First-principles data

NiSi [Pnma], complex of off-centre C_Ni with one H interstitial, MnP structure type, 96-site supercell model, r = 1.08 Å, 3 common host neighbors, C next to 3 Si and 1 Ni, H next to 6 Si by DFT-r2SCAN => minimum H-Si distance 2.23 angstrom